Simulation summary

We ran PBEsol on wurtzite aluminium phosphide (P6$_{3}$mc, #186) (uniaxially strained by +1% along [1$\bar{1}$00]) and found that its energy relative to the unstrained structure is 0.778 meV/atom and its stress along the uniaxial loading direction (positive for tension) is 1.198 GPa.
When L12 PdCu$_{3}$ (Pm$\bar{3}$m, #221) (constrained to the AuCu$_{3}$ lattice) is calculated with PBEsol, the average distance from each atom to its closest neighbor is 2.627 angstrom and the average distance from the Pd site to its 12 nearest neighbors is 2.627 angstrom.
When TaNb$_{5}$As$_{2}$P$_{4}$ (Imm2, #44) ((001)-plane biaxial strain: +1%) is calculated with PBEsol, the energy relative to the unstrained structure is 3.541 meV/atom and the mean biaxial stress (tension positive) is 3.635 GPa.
We ran r2SCAN on a 2D sheet of tungsten disulphide (uniaxial strain ε$_{yy}$ = +2%, y in-plane and ⊥ shortest lattice vector) and found that its calculated minimum direct energy gap is 1.831 eV.
When TlTaO$_{4}$ (Cmc2$_{1}$, #36) ((001)-plane biaxial strain: -1.6%) is calculated with MACE-MPA-0 (machine-learned potential), the energy relative to the unstrained structure is 4.850 meV/atom and the mean biaxial stress (tension positive) is -3.345 GPa.
We ran r2SCAN on Ti$_{3}$C$_{2}$Ge MAX phase (1.5 GPa) and found that its average volume per atom is 12.2 Å3/atom.
When Rb2AgInCl6 double perovskite (Fm-3m) (-1.5% biaxial strain in the (001) plane) is calculated with PBEsol, the energy relative to the unstrained structure is 2.644 meV/atom and the mean biaxial stress (tension positive) is -1.002 GPa.
We ran PET-OMAD-S (machine-learned potential) on NbW$_{3}$Si$_{4}$ (Pmm2, #25) and found that its formation energy is -0.22 eV per atom.